Calculated properties

AuCu₃Sn₄ in #10 by GGA-PBEsol → a-axis lattice constant 5.119 Å, b 4.187 Å, c lattice constant 7.231 Å, mass per unit volume 9.240 g/cm^3, mean nearest-neighbor separation 2.612 Å, conventional unit cell angle β 90.34 degrees
In₂AgSn in #123 by GGA-PBEsol → computed E_g 0.00 eV
ReO3 in P6322, -1.5% biaxial strain in the (0001) plane by GGA-PBE (remark: without LO-TO splitting) → ω_max(Γ) 896 cm^-1
TiRuO₃ in #161 by GGA-PBEsol → computed E_g 0.33 eV